Simulation summary

[optB88-vdW//rev-vdW-DF2] CH2C(O)CHC(C)O adsorbed on the Mo (321) facet (remark: the same calculation in rev-vdW-DF2 missed its lab check): formation energy taking CH4(g), H2O(g) and H2(g) as reference states = 2.60 eV